First-principles data

orthorhombic ScOBr (space group No. 59) by r²SCAN+rVV10 -> static permittivity 8.8
cubic Ba2TaMoO6 (space group No. 225) by PBE+U -> static permittivity 23.5
Cs2MgFe(CN)6 (space group Fm-3m) by r²SCAN+rVV10 -> static permittivity 7.9
monoclinic Sr(OH)2·H2O (space group No. 7) by r²SCAN+rVV10 -> static permittivity 7.1
cubic RbNa2As (space group No. 225) by r²SCAN -> static permittivity 17.4
cubic CsAg3TiS4 (space group No. 215) by r²SCAN+rVV10 -> static permittivity 5.9
monoclinic (H3O)Cl·H2O (space group No. 6) by r²SCAN+rVV10 -> static permittivity 7.6